Simulation summary

VWCrMn (space group F-43m, #216) by DFT (r2SCAN) => magnetisation 0.065 T, spin polarisation at Fermi level -17 %
V5Mn4Ru (space group P4/mmm, #123) by DFT (r2SCAN) => magnetisation 0.034 T, spin polarisation at Fermi level -2 %
Fe4Al11 (space group P-1, #2) by DFT (r2SCAN) => magnetisation 0.17 T, spin polarisation at Fermi level 73 %
CrNi2Ir (space group P4/mmm, #123) by DFT (r2SCAN) => magnetisation 0.37 T, spin polarisation at Fermi level 68 %
Co6BP (space group C2, #5) by DFT (r2SCAN) => magnetisation 1.21 T, spin polarisation at Fermi level -47 %
Ca8In2Si (space group Immm, #71) by DFT (r2SCAN) => magnetisation 0.051 T, spin polarisation at Fermi level 23 %
Zr3Fe2In3 (space group P-62m, #189) by DFT (r2SCAN) => magnetisation 0.18 T, spin polarisation at Fermi level 15 %
HfFe6Al6 (space group Immm, #71) by DFT (r2SCAN) => magnetisation 0.78 T, spin polarisation at Fermi level -8 %